{"compound": "ring-C5 adsorbed on Ir(111)", "system": "ring-C5: a ring of bare carbon atoms", "method": "rev-vdW-DF2", "shortest C–Ir bond length between adsorbate and surface [Å]": 2.02, "length of the longest C-C bond within the adsorbed species [Å]": 1.60}